Calculated properties

1. tetragonal silicon disulfide (I4̄2d), at 3 GPa: DFT-PBEsol electron effective mass m* 0.42 m_e
2. C₁₀H₇Br₂NO₃S (P1̄): rVV10 (remark: doubtful) electron effective mass m* 7.79 m_e